Computed values

With DFT-HSE06, we obtain for MgHg2Zn2Se5 [I-4m2, No. 119] a lattice constant a of 4.193 Å, a lattice constant c of 29.81 Å, a density of 6.027 g/cm³ and a mean distance to the nearest neighbour of 2.547 Å.
With DFT-r2SCAN, we obtain for TiNb2 [Cmcm, No. 63] (+1% (100) biaxial strain) a lattice constant a of 3.303 Å, a lattice constant b of 13.23 Å, a lattice constant c of 4.889 Å, a density of 7.268 g/cm³, a mean distance to the nearest neighbour of 2.714 Å and a shortest distance from Ti to its first shell of neighbours of 2.767 Å.